| formula | space group | system | functional | density of states within about 0.4 eV of the Fermi level [states/eV per atom] |
|---|---|---|---|---|
| Ag-Zn-Sn compound Ag₆Zn₆Sn | C2/m, No. 12 | neutral missing Ag atom (v(Ag)) (site 3 of 3), simulation box of 26 atoms | HISS | 0.219 |